- Ga2 Ge2 O8 Sr1 (C2/c, monoclinic), compare: structure: LDA against the same structure relaxed again LDA energy relative to the lower-energy structure reported for its trial 27 meV atom⁻¹